r2SCAN+rVV10 gives a free-standing (101) slab of tetragonal (P42/nmc) Hf0.5Zr0.5O2 with 5 cation layers (indexed on a 3.6 × 3.6 × 5.2 Å cell, Hf and Zr in alternate planes, with 1 × (3 O replaced by 2 N) on each face per 45 Å² cell) (remark: not checked against measurements; it may have no barrier to the lower form; only metastable) a surface stress along the cell's 7.16 Å edge (positive if tensile) of 7.17 N/m, a surface stress perpendicular to the cell's 7.16 Å edge (positive if tensile) of 3.44 N/m and a magnitude of the shear surface stress along the cell's 7.16 Å edge of 0.72 N/m.